Computed values

Q: What does WC give for Cu$_6$InSn (Fm$\bar{3}$m, cubic) (lattice parameters set to Ag$_6$InSn values)?
A: The density of states within about 0.2 eV of the Fermi level is 0.384 states/eV per atom.

Q: What does GGA-PBEsol give for LaZn3 (P63/mmc)?
A: The volume is 20 Å³ per atom.

Task: estimate the r²SCAN result for CuGaZn (P4/nmm, tetragonal).
Answer: resistivity from phonons at 300 K (in the basal plane) 5.984 μΩ cm, resistivity from phonons at 300 K (along c) 7.745 μΩ cm, electron-phonon coupling constant λ 0.471 and electrons' mean free path at 300 K 12.74 nm

Q: What does PET-OMAD-S+D3(BJ) (machine-learned potential) give for YScS3 (C2/m)?
A: The energy of formation is -2.1 eV per atom.

Task: estimate the optB88-vdW result for Sr$_4$Ir$_4$CdInSi$_2$ (I4mm, tetragonal) (remark: doubtful: it includes the strain energy of another functional's geometry).
Answer: energy of formation -0.5 eV per atom

Task: estimate the GGA-PBEsol result for Ga$_4$PN$_2$Sb (Pm, monoclinic) (remark: doubtful: it relaxed to a cell whose proportions differ from the given one's by over 8%).
Answer: computed band gap 0.0 eV

Q: What does r²SCAN give for PtAlO$_2$ (R$\bar{3}$m, rhombohedral)?
A: The density of states within about 0.2 eV of the Fermi level is 0.128 states/eV per atom.

Q: What does GGA-PBEsol give for Sc$_3$RhNi$_2$ (P4/mmm, tetragonal)?
A: The density of states within about 0.2 eV of the Fermi level is 0.578 states/eV per atom.

Q: What does r2SCAN+D3(BJ)-ATM give for CaMgO$_2$ (Pmmn, orthorhombic) (remark: without LO-TO splitting)?
A: The top optical phonon is 552 cm⁻¹.

Q: What does HSE12 give for VTa$_2$N$_3$ (R32, rhombohedral)?
A: The computed band gap is 0.0 eV.

Task: estimate the PET-OMAD-S (machine-learned potential) result for LaRhPb3 (I4mm).
Answer: lowest optical phonon at the zone centre (negative if imaginary) 40.21 cm⁻¹

Q: What does GGA-PBEsol give for Sc$_4$Zr$_2$Pd$_5$Pt (C2/m, monoclinic)?
A: The transverse speed of sound in a polycrystal is 2.204 km/s and the elastic Debye temperature is 280.3 K.

Task: estimate the DFT-LDA result for BaPt$_2$As (I$\bar{4}$2d, tetragonal).
Answer: energy of formation -0.6 eV per atom

Q: What does r2SCAN0+SOC give for BeAg2GeS4 (I-4) (+3.38% shear strain between [110] and [001])?
A: The computed smallest direct gap is 3.614 eV.

Task: estimate the r²SCAN result for MgZn$_4$S$_4$Se (R3m, rhombohedral).
Answer: volume 21 Å³ per atom

Q: What does GGA-PBEsol give for Sr$_2$GeO$_4$ (P2$_1$/c, monoclinic) (remark: without LO-TO splitting)?
A: The top optical phonon is 778 cm⁻¹.

Q: What does r²SCAN give for Cu$_2$GaZn$_3$ (P$\bar{4}$m2, tetragonal)?
A: The volume is 15 Å³ per atom.

Task: estimate the r2SCAN+rVV10 result for BaCoSO (P21/m).
Answer: net moment 0.0 μB per atom

Q: What does r2SCAN+rVV10+SOC give for IrAg$_2$CuAl$_4$ (P3m1, trigonal) (-0.8% axial strain in the [11$\bar{2}$0] direction)?
A: The density of states within about 0.2 eV of the Fermi level is 0.221 states/eV per atom.

Task: estimate the r²SCAN result for Ta$_2$NbSn$_3$Se$_6$ (P$\bar{6}$2m, hexagonal) (remark: doubtful: the k-mesh, or the interpolation on it, may be too coarse).
Answer: density of states within about 0.4 eV of the Fermi level 0.401 states/eV per atom and energy of mixing from TaSnSe2 and NbSnSe2 in the P-6m2 structure -1.335 meV/atom

In experiments on unstrained BN (wurtzite, P63mc), a = 2.55 Å (300 K) and the density is 3.48 g/cm³ (300 K).
Q: What does r²SCAN give for w-BN (P6$_3$mc, hexagonal) (+2.4% axial strain in the [1$\bar{1}$00] direction)?
A: The lattice constant a is 2.591 Å, the lattice constant c is 4.207 Å, the density is 3.417 g/cm³, the mean distance to the nearest neighbour is 1.568 Å, the shortest distance from B to its first shell of neighbours is 1.568 Å and the longest distance from B to its first shell of neighbours is 1.593 Å.

Q: What does SCAN give for Li$_2$BeSi (F$\bar{4}$3m, cubic)?
A: The energy of formation is -0.2 eV per atom.

Q: What does PET-OMAD-S (machine-learned potential) give for ZrAuAl$_2$ (P4/mmm, tetragonal)?
A: The volume is 17 Å³ per atom.

Task: estimate the HSE12 result for YScB$_4$ (P6/mmm, hexagonal).
Answer: bulk modulus 187 GPa

Q: What does r²SCAN give for BaSrTiSeS3 (P21)?
A: The mean electron mass is 1.59 electron masses.

Q: What does DFT-LDA give for TaRhFe (P6$_3$/mmc, hexagonal)?
A: The density of states within about 0.2 eV of the Fermi level is 0.692 states/eV per atom.

Experimentally, ZnSe (F-43m) has an electronic permittivity of 6.2 and a refractive index of 2.4 (infrared).
Task: estimate the EV93 result for wurtzite ZnSe.
Answer: mean electronic relative permittivity 6.227 and long-wavelength refractive index (mean over directions) 2.495

Task: estimate the DFT-LDA result for VMnGa (I4mm, tetragonal) (-1.5% axial strain in the [001] direction).
Answer: volume 12 Å³ per atom

Task: estimate the GGA-PBEsol result for LiSeSbS (Pm, monoclinic).
Answer: volume 22 Å³ per atom

Task: estimate the r²SCAN result for GaAlSb$_2$ (I$\bar{4}$2d, tetragonal).
Answer: computed smallest direct gap 1.186 eV

Q: What does r²SCAN give for Cd6S2Te3Se (P1) (on the lattice of Hg6S2Te3Se)?
A: The lowest optical phonon at the zone centre (negative if imaginary) is 34.23 cm⁻¹.

Q: What does DFT-LDA give for AgAlSnTe$_4$ (I$\bar{4}$, tetragonal)?
A: The mean electron mass is 0.30 electron masses.